Computed values

1. intermetallic Cr3Rh (Pm-3m, cubic): DFT (LDA) density of electronic states g(E) within roughly 0.2 eV on either side of the Fermi level 1.366 states/eV per atom, mean Fermi speed 4.075 10⁵ m/s
2. PdAg (P-6m2): DFT (r2SCAN) V/N 16.0 Å³/atom